DFT results

DFT-HSE06 gives the (100) facet of SrCuSF [P4/nmm] (5.8 Å film) an ionization energy of 4.15 eV.
DFT-PBEsol gives K2Li2SSe [P4mm] a computed largest E_g near the Fermi energy of 2.819 eV and a computed HOMO-LUMO energy gap ΔE_HL of 2.819 eV.
DFT-PBEsol predicts that the (100) facet of CeCuOS [P4/nmm] (3.8 Å film) has a mean nearest-neighbor separation of 2.252 Å, a height difference between the highest and lowest nuclei in the film of 2.549 Å and a closest atom–atom distance of 2.230 Å.
DFT-HSE06 gives ordered Sn0.5Si1.5S3 [R3] (remark: doubtful: it includes the strain energy of another functional's geometry) an E_mix (ref. Si2S3 and Sn2S3, both R-3) of -77.40 meV per atom.
SevenNet-0 (machine-learned potential) gives a neutral In monovacancy (site 2 of 5) in In5AlAs4Sb2 [P3m1] (36-atom cell, from the pure elements) a defect formation energy of 2.14 eV.
rVV10 predicts that Te2Se [R3m] (remark: doubtful) has an effective mass of electrons of 0.11 mₑ.
SCAN+rVV10 predicts that LaPdHg [P-62m] has a D(E) averaged from about 0.2 eV below to about 0.2 eV above E_F of 0.677 states/eV per atom.
r2SCAN+rVV10 predicts that SrGaSi [P-6m2] has an average volume per atom of 23.6 A^3/atom.